DFT results

RbBi2F7 in C2/m was studied in HSE06, where its computed bandgap energy equals 6.24 eV.
Within r2SCAN+rVV10, tetragonal cesium bismuth oxide (Cs3BiO4) in No. 121 (remark: the crystal is unstable) is found to have an energy required to liberate one O2 molecule of 0.66 eV per molecule.
Within r2SCAN+rVV10, Sr2NI in R-3m is found to have a ρ_calc of 4.94 g/cm3 and a cohesive energy of the solid of 3.88 eV per atom.
Within r2SCAN, rhombohedral sodium ytterbium oxide (NaYbO2) in No. 166 is found to have a mean atomic volume of 13.2 Å3/atom.